formula, symmetry, case, functional, remark, total spin-up minus spin-down population of the O atoms [electrons], total spin-up minus spin-down population of the Si atoms [electrons]
alpha-quartz SiO2, "P3_221, trigonal", "V_O, charge state +1, total spin 1/2, approximate point group C1", PBEsol on HSE06 geometries, this charge is never the stable one, 0.27, 0.72